Calculated properties

GGA-PBEsol run on tetragonal Pd2CaAs2 [I4/mmm] finished: E_f = -0.75 eV atom⁻¹
optB88-vdW run on orthorhombic Al3GaSb4 [Amm2] (remark: doubtful: it includes the strain energy of another functional's geometry) finished: E_f = -0.25 eV atom⁻¹